- Sr4OBr6 in P63mc: r2SCAN+rVV10 bulk over shear modulus 2.31, longitudinal sound speed 3.56 km/s, transverse sound speed 1.87 km/s, mean sound speed 2.09 km/s, Debye temperature 203 K, minimum lattice thermal conductivity 0.43 W/(m K)
- YScNi2Zn in #44: r2SCAN meta-GGA (remark: metallic, and in good metals electrons carry most of the heat) bulk over shear modulus 2.70, longitudinal sound speed 4.99 km/s, transverse sound speed 2.48 km/s, mean sound speed 2.79 km/s, Debye temperature 323 K, minimum lattice thermal conductivity 0.84 W/(m K)
- TaCrP in #189: r2SCAN meta-GGA (remark: metallic, and in good metals electrons carry most of the heat) bulk over shear modulus 1.71, longitudinal sound speed 5.94 km/s, transverse sound speed 3.41 km/s, mean sound speed 3.78 km/s, Debye temperature 474 K, minimum lattice thermal conductivity 1.3 W/(m K)
- Ti2CoIr2CuIn2 in #115: r2SCAN meta-GGA (remark: metallic, and in good metals electrons carry most of the heat) bulk over shear modulus 3.20, longitudinal sound speed 4.77 km/s, transverse sound speed 2.24 km/s, mean sound speed 2.52 km/s, Debye temperature 302 K, minimum lattice thermal conductivity 0.84 W/(m K)
- La2AlSi3 in #44: r2SCAN meta-GGA (remark: metallic, and in good metals electrons carry most of the heat) bulk over shear modulus 1.60, longitudinal sound speed 5.53 km/s, transverse sound speed 3.23 km/s, mean sound speed 3.58 km/s, Debye temperature 378 K, minimum lattice thermal conductivity 0.84 W/(m K)
- Sc2CoNi2 in Immm: r2SCAN meta-GGA (remark: metallic, and in good metals electrons carry most of the heat) bulk over shear modulus 5.45, longitudinal sound speed 5.07 km/s, transverse sound speed 1.95 km/s, mean sound speed 2.21 km/s, Debye temperature 265 K, minimum lattice thermal conductivity 0.81 W/(m K)
- K3Tm(PO4)2 in #11: r2SCAN meta-GGA bulk over shear modulus 1.65, longitudinal sound speed 5.22 km/s, transverse sound speed 3.02 km/s, mean sound speed 3.35 km/s, Debye temperature 418 K, minimum lattice thermal conductivity 1.1 W/(m K)
- MnHfV2O6 in #1: r2SCAN+U bulk over shear modulus 2.52, longitudinal sound speed 6.68 km/s, transverse sound speed 3.40 km/s, mean sound speed 3.81 km/s, Debye temperature 509 K, minimum lattice thermal conductivity 1.5 W/(m K)
- V5MoFe4 in #123: r2SCAN meta-GGA (remark: metallic, and in good metals electrons carry most of the heat) bulk over shear modulus 1.56, longitudinal sound speed 5.88 km/s, transverse sound speed 3.46 km/s, mean sound speed 3.83 km/s, Debye temperature 484 K, minimum lattice thermal conductivity 1.3 W/(m K)
- Ca2Au4InGa3 in #115: r2SCAN meta-GGA (remark: metallic, and in good metals electrons carry most of the heat) bulk over shear modulus 4.00, longitudinal sound speed 3.40 km/s, transverse sound speed 1.47 km/s, mean sound speed 1.66 km/s, Debye temperature 179 K, minimum lattice thermal conductivity 0.46 W/(m K)
- LaCuZn2Ga in #44: r2SCAN meta-GGA (remark: metallic, and in good metals electrons carry most of the heat) bulk over shear modulus 2.47, longitudinal sound speed 4.23 km/s, transverse sound speed 2.17 km/s, mean sound speed 2.43 km/s, Debye temperature 272 K, minimum lattice thermal conductivity 0.67 W/(m K)
- ScZr2NiCu2In3 in #38: r2SCAN meta-GGA (remark: metallic, and in good metals electrons carry most of the heat) bulk over shear modulus 2.02, longitudinal sound speed 5.00 km/s, transverse sound speed 2.73 km/s, mean sound speed 3.05 km/s, Debye temperature 345 K, minimum lattice thermal conductivity 0.84 W/(m K)
- Nd(OH)2Cl in #11: r2SCAN meta-GGA bulk over shear modulus 1.95, longitudinal sound speed 4.65 km/s, transverse sound speed 2.57 km/s, mean sound speed 2.86 km/s, Debye temperature 365 K, minimum lattice thermal conductivity 1.0 W/(m K)
- V6Mo5Ir in #71: r2SCAN meta-GGA (remark: metallic, and in good metals electrons carry most of the heat) bulk over shear modulus 2.39, longitudinal sound speed 6.38 km/s, transverse sound speed 3.31 km/s, mean sound speed 3.70 km/s, Debye temperature 456 K, minimum lattice thermal conductivity 1.2 W/(m K)
- CuGa2AsS2 in #119: r2SCAN meta-GGA bulk over shear modulus 1.95, longitudinal sound speed 5.32 km/s, transverse sound speed 2.94 km/s, mean sound speed 3.27 km/s, Debye temperature 359 K, minimum lattice thermal conductivity 0.85 W/(m K)
- Sc3Al2 in #136: r2SCAN meta-GGA (remark: metallic, and in good metals electrons carry most of the heat) bulk over shear modulus 1.42, longitudinal sound speed 7.09 km/s, transverse sound speed 4.27 km/s, mean sound speed 4.72 km/s, Debye temperature 508 K, minimum lattice thermal conductivity 1.1 W/(m K)